According to DFT-PBEsol, trigonal RbKGeF6 (#149) has an electron effective mass m* of 0.65 m₀.
When unstrained InGaZnO4 (amorphous) is measured, the electron mass is 0.34 m_e. According to PBEsol+D3, InGaZnO4 (R3m) (+1.5% biaxial strain in the (10-10) plane, other dimensions held) has an electron effective mass m* of 0.17 m₀.
According to DFT-r2SCAN, orthorhombic SrCaMgPAs (#36) ((100) plane strained biaxially by +3.6%, remaining dimensions unchanged) has an electron effective mass m* of 0.40 m₀.
In the lab, Te (P3121) at ambient pressure shows an electron mass of 0.08 m_e. At the EV93 level, Te (R-3) (at 1.5 GPa) shows an electron effective mass m* of 0.14 m₀.
At the DFT-r2SCAN level, NaLaSn2O6 (P4/mmm) shows an electron effective mass m* of 0.25 m₀.
According to WC, cubic Mg2RuH6 (#225) (under 6 GPa) has an electron effective mass m* of 0.70 m₀.
According to DFT (LDA), monoclinic zinc molybdate (ZnMoO4) (#15) has an electron effective mass m* of 3.99 m₀.
According to HISS, cubic MgZn3Se4 (#215) has an electron effective mass m* of 0.16 m₀.
At the DFT-PBEsol level, orthorhombic Na2MgI4 (#65) shows an electron effective mass m* of 0.30 m₀.
According to DFT-r2SCAN, tetragonal Pb5S2SeTe2 (#107) ((110) plane strained biaxially by +3%, remaining dimensions unchanged) has an electron effective mass m* of 0.72 m₀.
At the MS-PBEl level, orthorhombic La2YBiO4Te2 (#38) (remark: doubtful) shows an electron effective mass m* of 1.01 m₀.
According to r2SCAN+D3(BJ), C22H12S2 (P21) (at 4 GPa) (remark: doubtful) has an electron effective mass m* of 1.50 m₀.
According to DFT-r2SCAN, trigonal BaAl2Hf2O8 (#147) (in the unit cell of BaAl2Ti2O8) has an electron effective mass m* of 0.51 m₀.
According to DFT-PBEsol, PbMgSn2SeS3 (Cm) (on the lattice of PbCdSn2SeS3) (remark: doubtful) has an electron effective mass m* of 0.29 m₀.
According to DFT-r2SCAN, triclinic BaSrCaPbSe4 (#2) (P-1-ordered) (remark: doubtful) has an electron effective mass m* of 0.46 m₀.
At the DFT-HSE06 level, PbHOBr (P63mc) shows an electron effective mass m* of 0.45 m₀.